| compound | theory | remark | log10 of the rate per molecule in s⁻¹ under 100 Pa of the co-reactant (200 °C) | log10 of the rate per molecule in s⁻¹ under 100 Pa of the co-reactant (300 °C) | log10 of the rate per molecule in s⁻¹ under 100 Pa of the co-reactant (400 °C) |
|---|---|---|---|---|---|
| gas-phase reaction B(OMe)3 + NH3 → B(NH2)(OMe)2 + MeOH | transition-state theory on ωB97M-V//PBE0-D3(BJ) | not checked against measurements; the barrier from the reactants' complex may be much higher | -9.3 | -7.2 | -5.7 |